Compound & Space group & System & Method & Remark & Energy of formation [eV/atom] \\
\hline
tetragonal VCo₃ & No. 139 & - & MACE-MPA-0 (machine-learned potential) & - & -0.13 \\
rhombohedral Zr₃CN & No. 160 & - & PET-OMat-S (machine-learned potential) & - & -1.15 \\
trigonal PtSeTe & No. 156 & - & PET-MAD-S 1.6 (machine-learned potential) & doubtful: it relaxed to a cell whose proportions differ from the given one's by over 8% & -0.45 \\
hexagonal Mn₂CuCoSnGe & No. 187 & 1 + 1 superlattice & PBEsol & doubtful: it includes the strain energy of another functional's geometry & 0.03 \\
hexagonal PdIr & No. 187 & 1 + 1 superlattice & MS2 & doubtful: it includes the strain energy of another functional's geometry & 0.22 \\
TaWN & R3m & 1 + 1 superlattice & r2SCAN+rVV10 & - & -0.54 \\
orthorhombic LaThZn₄ & No. 51 & 2 + 2 superlattice & r²SCAN & - & -0.33 \\
tetragonal Sr₂MgZnF₈ & No. 123 & 1 + 1 superlattice & r2SCAN+SOC & doubtful: it includes the strain energy of another functional's geometry & -3.55 \\
trigonal Hg₄TeSSe₂ & No. 156 & 1 + 1 superlattice & PET-OMAD-S (machine-learned potential) & - & -0.16 \\
monoclinic In₂IBr & No. 12 & 2 + 2 superlattice & PBEsol & - & -0.66 \\
orthorhombic LiLaCdSbAs & No. 47 & 1 + 1 superlattice & r²SCAN & - & -0.78 \\
tetragonal Al₃Sn & No. 139 & - & PBE & doubtful: it includes the strain energy of another functional's geometry & 0.17 \\
Y2CF & R-3m & - & PET-MAD-S 1.6 (machine-learned potential) & - & -1.80 \\
tetragonal SiC₃ & No. 115 & - & PET-MAD-S 1.6 (machine-learned potential) & - & 0.38 \\
Ni2SnBi & P-6m2 & 3 + 3 superlattice & r²SCAN & - & -0.09 \\
AgAuCu2Sn2 & I4mm & 1 + 1 superlattice & r²SCAN & - & 0.01 \\